When subsurface H (interstitial) at stepped Ru(10-15) (the most weakly bound atom of an adsorbed layer of 9.9 H atoms/nm² (10 per cell), with the others left on the surface, most stable site 2.15 to 4.3 Å deep) is calculated with BEEF-vdW on rescaled rev-vdW-DF2 geometries (remark: the same calculation in rev-vdW-DF2 missed its lab check on pure metals), the energy relative to the adsorbed state H* is 0.70 eV.